Simulation summary

| crystal | space group | case | method | remark | result | lab value |
|---|---|---|---|---|---|---|
| In2BiTe | P-3m1, #164 | - | r2SCAN meta-GGA | - | bulk modulus 22 GPa | - |
| CuHgSeCl | Pbam, #55 | - | r2SCAN meta-GGA | - | ρ 6.54 g/cm^3; E_hull (compound itself excluded from the hull) 2 meV/atom; cohesive energy per atom 2.52 eV per atom | CuHgSeCl (orthorhombic): density = 6.71 g/cm³ |
| Hf2Si (dihafnium silicide) | I4/mcm, #140 | (103)-oriented surface | DFT-LDA | - | surface energy per unit area 2.66 J m-2 | - |
| Ti2BN | Cmcm, #63 | - | r2SCAN meta-GGA | - | V/N 10.1 Å³ per atom | - |
| PtSbI | Pmmn, #59 | - | r2SCAN+rVV10 | - | formation energy from the elements -0.37 eV per atom | - |
| La4Ag3Ga | Pmm2 | - | r2SCAN meta-GGA | the magnetic order is undecided | total magnetic moment per atom 0.17 μB/atom | - |
| PbBi16O19(SO3)7 | P1, #1 | - | HSE06 hybrid DFT | - | theoretical E_g 2.81 eV | - |
| MgHg2Te3 | Cc, #9 | - | r2SCAN meta-GGA | - | V/N 34.8 Å³ per atom | - |
| K2Zn3Te4 | Ibam, #72 | - | r2SCAN+rVV10 | - | V/N 30.9 Å³ per atom | - |
| Dy3InSe2 | Immm, #71 | - | r2SCAN+rVV10 | - | E_form of the lowest-energy stoichiometric antisite pair 5.78 eV | - |
| CdAlAsSe | Pca2_1, #29 | - | an optimally tuned hybrid with spin-orbit coupling | - | theoretical E_g 2.52 eV | - |
| In2Se2S | I41md | - | r2SCAN+rVV10 | - | V/N 32.9 Å³ per atom | - |